{"formula": "TbPtIn", "sg": "P-62m", "case": "(30-32) surface", "xc": "r2SCAN meta-GGA", "surface energy [J/m2]": 1.2}